crystal; space group; system; theory; result
Cs₂ReCl₆ (cesium hexachlororhenate); Fm3̄m; V_Re⁰, 36-atom cell; r²SCAN; "average displacement of first-nearest-neighbor atoms away from the defect site 0.648 angstrom; largest displacement of a host atom 0.648 angstrom"
(100)-oriented Hf₄AgCu surface; C2/m; 17.0 Å film; LDA; calculated band-gap energy 0.0 eV